Within r2SCAN+rVV10, MgZrAs2Se6 (P-31m) is found to have a magnetic moment per atom of 0.0 Bohr magnetons per atom.
Ti4CrGa14Ge (I4/m) was studied in PBEsol, where its cell volume per atom equals 15 Å³/atom.
Within HSE06, Be13C5N2 (P4/mmm) is found to have a calculated lowest direct bandgap of 2.40 eV.
Pd3Si (P4_2/n, No. 86) was studied in r2SCAN, where its bulk elastic modulus equals 186 GPa.